Rh2PdSi2 (space group P4/mbm)
functional: DFT-HSE06
calculated energy gap: 0.00 eV

PdAgTl2Cl6 (space group I4/m, No. 87), In(Tl), 1 out of 6
functional: DFT-PBEsol
energy of substitution: 0.47 eV

Au3In4Sn2 (space group P-3m1, No. 164), Au(Sn)×, 36-atom supercell
functional: DFT-HSE06
density of states N(E) averaged over approximately EF ± 0.4 eV: 0.322 states/eV per atom

ScWO4(0 1 0) slab (space group Cmmm, No. 65), 13.9 Å thick film
functional: MS-PBEl
density of states N(E) averaged over approximately EF ± 0.2 eV: 0.430 states/eV per atom

Ca3AsClBr2 (space group P4/mmm, No. 123), Ge(As), 1 out of 4
functional: DFT-PBEsol
energy of substitution: 2.59 eV

Mn3PtNi4 (space group Cmmm, No. 65)
functional: DFT-PBEsol
density of states N(E) averaged over approximately EF ± 0.4 eV: 1.056 states/eV per atom
spin polarization P close to the Fermi level: 29.73 %
G_VRH: 78.48 GPa
polycrystalline Young's modulus (Hill): 207.0 GPa
largest atomic spin magnetic moment: 3.344 μB
Poisson's ratio (Voigt–Reuss–Hill average): 0.319

In2GaAl5N8 (space group Cm), neutral N vacancy (site 7 of 8), 32-atom cell, from the pure elements
functional: DFT-PBEsol
formation energy: 3.87 eV

Ti3Pt2NiGe3 (space group Imm2)
functional: DFT-PBEsol
remark: without LO-TO splitting
highest phonon wavenumber at q = 0 (without LO–TO splitting): 309 cm⁻¹

CaLaPd5As2 (space group P4/mmm, No. 123), Pd(i)×, 36-atom supercell
functional: DFT-HSE06
density of states N(E) averaged over approximately EF ± 0.4 eV: 0.270 states/eV per atom

RuPt (space group P4/nmm), (110) surface, 7.6 Å film
functional: BEEF-vdW
workfunction: 5.46 eV

HfRu2In (space group P4/mmm, No. 123), In(Hf)×, 32-atom supercell
functional: DFT-r2SCAN
average displacement of first-nearest-neighbor atoms away from the defect site: 0.010 Å
maximum host-atom displacement: 0.041 Å

TiVO4 (space group I4_1md, No. 109)
functional: DFT-PBEsol
density of states N(E) averaged over approximately EF ± 0.4 eV: 0.337 states/eV per atom
spin polarization P close to the Fermi level: 79.74 %
largest atomic spin magnetic moment: 0.944 μB
mixing energy relative to VO2 and TiO2 in the P42/mnm structure: 18.55 meV per atom

Ru5Co3(11-20) slab (space group P3m1, No. 156), 6.6 Å thick film
functional: DFT-PBEsol
nearest-neighbor distance averaged over all atoms: 2.453 Å
vertical distance between the film's topmost and bottommost nuclei: 5.209 Å
minimum interatomic distance: 2.302 Å

CaPtAl(0 1 0) slab (space group Pbcm, No. 57), 11.3 Å thick film
functional: DFT-r2SCAN
nearest-neighbor distance averaged over all atoms: 2.650 Å
vertical distance between the film's topmost and bottommost nuclei: 10.27 Å
minimum interatomic distance: 2.434 Å

Ti4TaMo3C6 (space group P1)
functional: DFT-r2SCAN
formation enthalpy: -0.66 eV per atom

AgZnGaS3 (space group Cm, No. 8), Cu(Ag), 1 out of 6
functional: DFT-HSE06
calculated largest gap near EF: 1.909 eV
calculated occupied-unoccupied gap: 1.909 eV

AgAl5(10-10) slab (space group P-3m1, No. 164), 12.4 Å thick film
functional: DFT-r2SCAN
workfunction: 4.33 eV

MgY2MnB (space group P4/mmm)
functional: DFT-r2SCAN
bulk elastic modulus: 64 GPa

MgCuZn2Se4(1 0 0) slab (space group I-42m, No. 121), 14.0 Å thick film
functional: DFT-r2SCAN
density of states N(E) averaged over approximately EF ± 0.2 eV: 0.406 states/eV per atom

Hf2Te3Se5 (space group Pm, No. 6)
functional: HISS
density of states N(E) averaged over approximately EF ± 0.4 eV: 0.074 states/eV per atom
mixing energy relative to HfTe4 and HfSe4 in the P4/mcc structure: 3.413 meV per atom

Y4CuIn (space group P21/m), (010) surface, 10.4 Å film
functional: DFT (LDA)
workfunction: 2.15 eV

Ag2ClBr(0 1 0) slab (space group Fmm2, No. 42), 11.8 Å thick film
functional: DFT-HSE06
calculated energy gap: 3.14 eV

Ag2GeS3 (space group Cmc2_1, No. 36), B(Ge), 1 out of 6
functional: vdW-DF3-opt2
remark: doubtful: it includes the strain energy of another functional's geometry
energy of substitution: 0.32 eV

CsTlCu2Cl4 (space group I222, No. 23)
functional: DFT-HSE06
formation enthalpy: -1.14 eV per atom